Ba₂RhZn (space group P2₁/m) by r2SCAN -> average interband ε₂ between 800 and 2500 nm 21
Ba2GaGe3 (space group Fmmm) by r2SCAN -> average interband ε₂ between 800 and 2500 nm 22
Nb₂NiSi₂ (space group Immm) by r2SCAN -> average interband ε₂ between 800 and 2500 nm 40
SmPd₂Ge (space group Pnma) by r2SCAN -> average interband ε₂ between 800 and 2500 nm 32
LaRhBi (space group Pnma) by r2SCAN -> average interband ε₂ between 800 and 2500 nm 17
Fe2Si3 (space group P-3m1) by r2SCAN -> average interband ε₂ between 800 and 2500 nm 21
Ti₅Mn₄Au (space group P4/mmm) by r2SCAN -> average interband ε₂ between 800 and 2500 nm 40
Nb₅C₂ (space group C2/c) by r2SCAN -> average interband ε₂ between 800 and 2500 nm 46